Compound  Space group  Case  Theory  Remark  Result
Mo  Im-3m  Si–vacancy pair moving on the Mo sublattice, path: the lowest for long-range travel  r²SCAN  -  migration energy barrier 1.43 eV
Ir(111), with a quarter layer of O in fcc hollows (2×2)  -  Al atom (in AlCl2; bonded to 2 Cl, and to O and Ir of the surface) of reacted AlMeCl2 (split into AlCl2 (on Ir and O) and CH3 (on O)), coverage 0.98 per nm²  RPBE ΔSCF on r2SCAN+rVV10 geometries  not checked against measurements; other products may be lower  core-level Al 2p3/2 binding-energy shift (relative to Al bonded to C and 2 Cl in gaseous AlMeCl2, after adding the adsorbate-free surface's work function) -2.61 eV